DFT results

Task: estimate the DFT-PBEsol result for AuK4RbSb2 (space group R-3m) (remark: doubtful).
Answer: static k value 15

Q: What does DFT-PBEsol give for PbRbH2 (space group C2)?
A: The static k value is 6.

Q: What does DFT-r2SCAN give for ordered CaSe0.8Te0.2 (space group I4/m) ((001) in-plane biaxial strain of -1%)?
A: The static k value is 11.

Task: estimate the DFT-PBEsol result for Sr4N2HI (space group R-3m) (using the Ba4N2HI cell parameters).
Answer: static k value 39